Computed values

Ge, Al–H complex (Al<sub>Ge</sub>–H<sub>i</sub>), Cs-symmetric defect with net charge 0, using measured cell parameters by RPBE (remark: the cell may be too small) => bond length r(H–Ge) at the defect centre (64-site cell, one-point Brillouin-zone sampling) 1.631 Å, bond length r(Al–H) at the defect centre (64-site cell, one-point Brillouin-zone sampling) 1.698 Å